Calculated properties

Task: estimate the AMSET without the carriers' screening of phonons (r²SCAN's bands fitted to HSE06's, with spin-orbit coupling) result for trigonal TlPt2Se3 (P-3m1, #164) (temperature: 900, bands: hse06, carriers: holes, doping: 19).
Answer: ratio of POP to total scattering rate for holes in the pristine crystal at T = 900 K 70 %, polar optical phonon scattering rate of holes in the pure crystal at 900 K 35.5 per ps, p-type conductivity at p = 10¹⁹ cm⁻³ and 900 K (AMSET) 221 S/cm and AMSET thermopower at 900 K for 10¹⁹ cm⁻³ hole doping 249 μV K⁻¹

Q: What does Boltzmann equation in r²SCAN, with Mg's mass set to 112.4 give for tetragonal MgBeTe2 (I-42d, #122) (temperature: 300, mass of: Mg, mass: 112.4)?
A: The wave-like tunneling fraction of the lattice thermal conductivity at room temperature from the Boltzmann transport equation in r2SCAN with the mass of one element altered is 1.34 %, the four-phonon contribution to the total scattering rate of heat-carrying phonons at room temperature with one element's mass modified (BTE, r2SCAN) is 7.9 %, the Λ50 at room temperature (phonon BTE, r2SCAN, mass of one element changed) is 123.8 nm, the lattice thermal conductivity along the a axis at room temperature from the Boltzmann transport equation in r2SCAN with the atomic mass of one element changed is 7.81 W m-1 K-1, the phonon thermal conductivity along the b axis at room temperature from r²SCAN Boltzmann transport calculations with the mass of one atomic species modified is 7.81 W m-1 K-1 and the c-axis lattice thermal conductivity at room temperature from the Boltzmann transport equation in r2SCAN with the atomic mass of one element altered is 6.57 W m-1 K-1.